Calculated properties

Ge on Al's site next to Y on Al's site in alpha-Al2O3 (R-3c) (charge 0, spin 1/2, about C3 symmetry, nucleus: Al with 6 O at 1.84 to 1.99 Å, 3.49 Å from the atom with the most spin, mean of 3 alike) was studied in DD-PBE0 on HSE06 geometries (remark: this charge is never the stable one), where its ²⁷Al C_Q equals -3.34 MHz and its N↑ − N↓ in the atom's Voronoi cell equals 0.002 electrons.
The point defect Sb_N in wurtzite aluminum nitride (charge -1, spin 1/2, about Cs symmetry, nucleus: Al with 3 N at 1.92 to 1.93 Å, 1 Sb at 2.41 Å and 2 Al at 2.61 to 2.63 Å, with the most spin) was studied in PBEsol on HSE06 geometries, where its ²⁷Al C_Q equals -4.34 MHz and its N↑ − N↓ in the atom's Voronoi cell equals 0.235 electrons.